Formula; Symmetry; System; Theory; Result
As₃PSi₂Zn₂; C2; -; vdW-DF2; "computed maximum gap around the Fermi energy 1.303 eV; computed gap between the highest occupied and lowest unoccupied levels 1.303 eV"
SrTa₄O₁₁ (strontium tantalum oxide); P6₃22; Pd_Ta (site 1 of 2), sublattice concentration 1/8; HSE06; "computed maximum gap around the Fermi energy 2.139 eV; computed gap between the highest occupied and lowest unoccupied levels 0.666 eV; total spin magnetic moment of the cell 1 μ_B; largest local spin magnetic moment μ_spin 0.302 μ_B"